Calculated properties

## dissociation of WCl6* into WCl5* and Cl* on the Si-terminated (112) surface of tetragonal WSi2 precovered with 6.4 Cl atoms/nm², in-plane cell area 1.24 nm²
harmonic transition-state theory on rev-vdW-DF2 results
remark: this method missed its lab check on clean surfaces' barriers; the surface itself rearranges; it may split as it lands; a ligand has nearly left the adsorbed molecule; the layer has a lower arrangement that the search missed; the barrier may be too high, as the path starts above the reactants' lowest state; the layer rearranges into a higher form than its reference, and a lower one may exist; may include a further rebuilding of the surface; may be too fast, as any rise to the separated fragments isn't counted
log10 of the forward rate constant in s⁻¹ at 200 °C: 8.4
log10 of the forward rate constant in s⁻¹ at 300 °C: 9.1
log10 of the forward rate constant in s⁻¹ at 400 °C: 9.6

## gaseous SnCl3(OAc), name: (acetato)trichlorotin
G0W0@ωB97X-D3(BJ)//ωB97X-D3(BJ) results
remark: not checked against measurements
negative of the energy of occupied level 2 relative to vacuum, counted from the highest, degenerate levels grouped: 12.0 eV
negative of the energy of occupied level 3 relative to vacuum, counted from the highest, degenerate levels grouped: 12.2 eV
negative of the energy of occupied level 4 relative to vacuum, counted from the highest, degenerate levels grouped: 12.2 eV
negative of the energy of occupied level 5 relative to vacuum, counted from the highest, degenerate levels grouped: 12.3 eV
negative of the energy of occupied level 6 relative to vacuum, counted from the highest, degenerate levels grouped: 12.8 eV
negative of the energy of occupied level 7 relative to vacuum, counted from the highest, degenerate levels grouped: 13.5 eV

## amorphous In-Zn oxide (In:Zn = 2:1), O atom (bonded to 3 In and 1 Zn; 3.22 Å from the defect) at an O vacancy holding one H (charge +1; as H on metal; the missing O was bonded to 4 In; nearest metals In at 1.9 Å, In at 2.1 Å, In at 2.4 Å, In at 2.6 Å and In at 3.3 Å)
LAK on r2SCAN geometries results
remark: such values missed their lab check; a learned potential made the glass
¹⁷O quadrupole coupling constant (C_Q): 2.60 MHz

## NbB2 (space group P6/mmm), Ta migration by the interstitial mechanism
optB86b-vdW on r2SCAN geometries results
remark: not checked against measurements
migration barrier within the (001) plane: 1.15 eV
E_m (3D), upper bound: 2.11 eV
solution energy at the highest saddle point, relative to bulk Ta: 12.20 eV

## N on O's site near the interface of amorphous HfO2 on amorphous In2O3, 0.6 Å into the amorphous In2O3 from interface 1
HSE results
remark: one site in one model; one charge is only metastable; the glass itself may hold the carrier; includes a wider rearrangement of the stack; a lower state of another sort isn't counted; this method missed its lab check
(+5/+4) charge transition level above the a-In2O3 VBM: 2.21 eV
(+5/+2) charge transition level above the a-In2O3 VBM: 2.17 eV

## polar o-ZrO2 with 6.25% of the cations replaced by Sn, +2% biaxially strained (111) film, disorder represented by a single Zr30Sn2O64 SQS, concerted polarization flip via Pbcm as the oxygens pass between cations from one side of their plane to the other
r2SCAN+rVV10 results
remark: this method missed its lab check; real films switch at far lower fields
intrinsic switching field from the maximum slope of the energy path, forward: 13.8 MV/cm
backward intrinsic coercive field (maximum-slope estimate from the switching path): 14.4 MV/cm

## α-cristobalite SiO2(101) with 4.9 single silanols per nm², band of the C-C stretch of CH3 bonded to C (one mode per cell) at the reacting site after the step O-MoCl4* + AlEt3 → O-MoEtCl3* + AlEt2Cl (earlier: MoCl5 binds at O-H and loses Cl as HCl), 1.6 nm² cell
rev-vdW-DF2 results
remark: such values missed their lab check in r2SCAN+rVV10; the product may have lower forms
harmonic vibrational wavenumber ν̃: 972 cm-1

## HfSiO4 (space group I41/amd), B on Si's site next to interstitial H, charge +1, spin 1/2, about C1 symmetry, nucleus: Hf with 8 O at 2.05 to 2.33 Å, 2.33 Å from the atom with the most spin
DD-PBE0 on HSE06 geometries results
remark: the isotropic part lacks core polarization
¹⁷⁷Hf isotropic hyperfine parameter a_iso: -9.94 MHz
dipolar ¹⁷⁷Hf hyperfine coupling constant T (A∥ = a_iso + 2T): -0.68 MHz